According to PET-MAD, on structures that it relaxed and DFT didn't, the (02-21) surface of Co4Ge3Sb6Se3 (R-3) (remark: on (02−21), next to Co) has a ΔE‡(H₂* dissociation, MLIP//MLIP) of 0.14 eV, a H₂ dissociation TS energy from a machine-learning potential on structures it optimized of -0.31 eV and a dissociative adsorption energy of H₂ with fragments on neighboring sites, relaxed and evaluated with a machine-learned potential of -0.33 eV.

At the PET-MAD, on structures that it relaxed and DFT didn't level, a (11-20) slab of Mg₄NiTe₄ (R3m) (remark: on (11−20), next to Ni) shows a ΔE‡(H₂* dissociation, MLIP//MLIP) of 0.19 eV and a dissociative adsorption energy of H₂ with fragments on neighboring sites, relaxed and evaluated with a machine-learned potential of -0.96 eV.

At the PET-MAD, on structures that it relaxed and DFT didn't level, a (01-12) slab of Mo₆AsTe₆Br (R-3) (remark: on (01−12), next to As and Mo) shows a ΔE‡(H₂* dissociation, MLIP//MLIP) of 0.23 eV, a H₂ dissociation TS energy from a machine-learning potential on structures it optimized of -0.17 eV and a dissociative adsorption energy of H₂ with fragments on neighboring sites, relaxed and evaluated with a machine-learned potential of -0.24 eV.